When half-Heusler ErAuSn is calculated with DFT-r2SCAN, the phonon free energy at 50 K is 20 meV/atom, the phonon free energy at 100 K is 13 meV/atom, the phonon free energy at 200 K is -14 meV/atom, the phonon free energy at 298 K is -52 meV/atom, the phonon free energy at 600 K is -215 meV/atom and the phonon free energy at 1000 K is -491 meV/atom.

We ran r²SCAN and r²SCAN+rVV10 on WMo2Se6 in P-6m2 and found that its high-frequency dielectric constant is 11.9, its ε_ionic is 0.23, its real part of the refractive index is 3.44, its birefringence Δn is 1.479, its below-bandgap Fresnel reflectance is 0.302 and its electronic contribution to the polarizability is 35.8 Å³ per formula unit.

When Zn2SiO4 in I-42d is calculated with DFT-r2SCAN, the powder SHG coefficient is 0.19 pm/V, the largest second-harmonic generation d coefficient for all-parallel polarisations is 0.25 pm/V and the Miller δ is 0.017 pm/V.

We ran DFT-r2SCAN on Lu2MoO6 in I-42m and found that its heat of formation is -3.10 eV per atom.